Simulation summary

At the HSE06 ΔSCF on r2SCAN+rVV10 geometries level, a surface Si atom (bonded to H and 2 Si, and to Ge of the adsorbate; level with the adsorbate-free surface's top heavy atom) beside reacted GeCl4 (split into Cl3Ge (on Si) and Cl (on Si)) on H-terminated Si(100)-(2×1) (one H per dimer atom) (coverage 0.85 per nm²) (remark: its lab check passed, but had no case like this; other products may be lower) shows a Si 2p3/2 core-electron binding energy (CEBE) from the adsorbate-free substrate's vacuum level on a scale anchored to one measured line of 104.46 eV and a Si 2p3/2 binding energy shift relative to the substrate peak of 0.55 eV.